First-principles data

gas-phase reaction MgBr(NH$_2$)⁻ → MgBr + NH$_2$⁻; ωB97M-V//ωB97X-D3(BJ) (remark: not checked against measurements); reaction energy for dissociation at 0 K: 3.48 eV